With r²SCAN, we obtain for Ta14WIr (space group Cmmm) a modulus of rigidity of 74.4 GPa, a Young's modulus of 201 GPa, a Poisson coefficient of 0.35, a density of 17.2 g/cm³, a bulk modulus of elasticity of 219 GPa and an elastic anisotropy (universal index) of 0.03.